Calculated properties

Ga3In2As2Sb3 [Imm2] was studied in PET-OMAD-S+D3(BJ) (machine-learned potential) (remark: without LO-TO splitting), where its maximum zone-center phonon frequency (no LO-TO splitting) equals 237 cm-1.
Within PET-MAD-S 1.6 (machine-learned potential), LaRb2CsF6 [C2/m] (remark: without LO-TO splitting) is found to have a maximum zone-center phonon frequency (no LO-TO splitting) of 414 cm-1.
Rb2LaOsO6 [Fm-3m] was studied in PBEsol (remark: without LO-TO splitting), where its maximum zone-center phonon frequency (no LO-TO splitting) equals 821 cm-1.
GaWSrO5 [C2/c] was studied in PBEsol (remark: without LO-TO splitting), where its maximum zone-center phonon frequency (no LO-TO splitting) equals 790 cm-1.
Al4Cu5Ni [Cm] was studied in PBEsol (remark: without LO-TO splitting), where its maximum zone-center phonon frequency (no LO-TO splitting) equals 395 cm-1.
Ag6Pd2Mg [C2/m] was studied in PBEsol (remark: without LO-TO splitting), where its maximum zone-center phonon frequency (no LO-TO splitting) equals 248 cm-1.
TaTi2 [P6/mmm] was studied in PET-MAD-S 1.6 (machine-learned potential) (remark: without LO-TO splitting), where its maximum zone-center phonon frequency (no LO-TO splitting) equals 208 cm-1.
AlPd2Ti2Sb [I-42d] was studied in MACE-MPA-0 (machine-learned potential) (remark: without LO-TO splitting), where its maximum zone-center phonon frequency (no LO-TO splitting) equals 263 cm-1.
Within SevenNet-0 (machine-learned potential), Co2La3Ge4 [C2/m] (remark: without LO-TO splitting) is found to have a maximum zone-center phonon frequency (no LO-TO splitting) of 228 cm-1.
HgZnS2 [Pmc21] was studied in PBEsol (remark: without LO-TO splitting), where its maximum zone-center phonon frequency (no LO-TO splitting) equals 325 cm-1.
Within SevenNet-l3i5 (machine-learned potential), MnGe4Se5 [I4] (remark: without LO-TO splitting) is found to have a maximum zone-center phonon frequency (no LO-TO splitting) of 159 cm-1.
Within EAM (force field), TiPtCuAl [F-43m] (remark: without LO-TO splitting) is found to have a maximum zone-center phonon frequency (no LO-TO splitting) of 235 cm-1.